| Crystal | Symmetry | Case | Theory | Remark | Result |
|---|---|---|---|---|---|
| (10-10) face of beta-Si3N4 carrying 4.5 NH2 and 4.5 NH groups per square nanometer | - | etch step (*N)3Si(NH2) + HF(g) + H2O(g) → (*N)3SiF + H2O(g) + NH3(g) (HF replacing NH2, with H2O as the proton's relay), simulation box with 1.32 nm² in-plane area | r²SCAN+rVV10 | a proton is already shared or passed in the adsorbed state | zero-point contribution to the activation barrier measured from the adsorbed reactant -0.04 eV; E_coads(with ZPE) − E_coads(without ZPE) for both molecules before reaction 0.21 eV |
| GeTe | R3m, no. 160 | polar rhombohedral structure, in uniaxial strain normal to (11-20), lateral lattice held | r2SCAN | not checked against measurements; approximate; only a few wavevectors were tested | elastic-instability-limited theoretical strength (true stress) 3.36 GPa; relative elongation ΔL/L0 at the first loss of stability 4.3 % |
| amorphous oxide of Ga and Zn in the atomic ratio 1:2 | - | O atom (bonded to 4 Zn; 3.38 Å from the defect) at an O vacancy (charge 0; the missing O was bonded to 4 Zn; nearest metals Zn at 1.5 Å, Zn at 1.6 Å, Zn at 1.9 Å, Zn at 2.2 Å and Zn at 3.1 Å) | r2SCAN | not checked against measurements; a learned potential made the glass; with the core hole its sign may differ | O 1s XPS binding energy shift (initial-state approximation) referenced to the mean of all O sites in the defect-free film -0.03 eV; defect-induced initial-state shift in the O 1s binding energy of the same atom 0.09 eV |
| AlN | - | (Y_Al–Zn_Al) defect complex, charge 0, spin 1/2, about Cs symmetry, nucleus: N with 4 Al at 1.85 to 1.91 Å, 2.85 Å from the atom with the most spin, mean of 2 alike | HSE06 | - | l = 1 component of the spin population in the atom's PAW sphere 0.018 electrons |
| hydroxylated monoclinic HfO2(001), with 7.6 bridging OH per nm² | - | surface Hf atom (bonded to 6 O, and to Cl of the adsorbate; 1.1 Å below the adsorbate-free surface's top heavy atom; one of 2 alike) beside reacted AlCl3 (split into AlCl2 (on Hf and O) and Cl (on Hf)), coverage 0.95 per nm² | PBEsol ΔSCF on r²SCAN+rVV10 geometries | its lab check passed, but had no case like this; its calibration, in a metal, may not carry over; other products may be lower; less sure for a transition metal in a compound | Hf 4f7/2 core-level binding energy (CLBE, from the surface's pre-adsorption vacuum level, aligned to one measured peak) 20.97 eV |
| a-La2Si2O7 | - | one N2 molecule, one amorphous cell, at the diffusion path's bottleneck, nearest atom 1.74 Å from its center in the gas-free matrix, minimum penetrant–matrix distance N–O 2.43 Å | rev-vdW-DF2 on r²SCAN+rVV10 geometries | not checked against measurements; a learned potential made the glass; bonds of the glass change; what the saddle joins is unconfirmed; a lower path may be missing; the top is approximate, as no saddle converged | Ea for permeation (highest transition state on the easiest route through the glass vs. the free gas) 2.50 eV; overall diffusion barrier along the optimal minimum-energy path (MEP) through the glass, referenced to the lowest-energy site 2.63 eV |
| adsorbed Al(CH3) on the (100) surface of rhodium | - | slab area 1.16 × 10⁻¹⁴ cm² per cell | rev-vdW-DF2 | not checked against measurements; the surface itself rearranges; a forced packing, past saturation | average formation energy per adsorbate at a coverage of 13.8 nm⁻², relative to bulk Al and gas-phase CH4 and H2 -0.27 eV |
| diamond-cubic Ge | Fd-3m | Al on Ge's site next to S on Ge's site, at the measured lattice, charge 0, spin 1/2, about C3v symmetry, nucleus: Ge with 4 Ge at 2.45 Å, 6.1 Å from the atom with the most spin, mean of 6 alike | DD-PBE0 on HSE06 geometries | the cell is far too small for this state; sensitive to the k-mesh | Voronoi spin population of the atom 0.012 electrons |